1. BaDy2CuO5 (space group Pnma): r2SCAN+U largest spin moment within a sphere without 4f moments 0.65 μB, best other order less best altermagnet -2.2 meV per magnetic atom